DFT results

Compound & Case & Method & Remark & Thermodynamic charge-state transition energy (+2/0) measured from the valence band top of 4H-SiC [eV] \\
\hline
near-interface O vacancy in SiO2/4H-SiC(1-100) & a-SiO2 side, 1.3 Å from interface 1, site with 2 Si nearest neighbors & TASK & one site in one model; one charge is only metastable; its rebonding leaves an atom further out short of a bond; not converged with the cell's size; the same calculation in HSE06 missed its lab check & -0.61 \\